DFT results

Rh2 Y1 Zn3 in Pma2, element: Y; r2SCAN, harmonic; r2SCAN rms vibrational amplitude of Y per Cartesian direction at 298 K 0.118 angstrom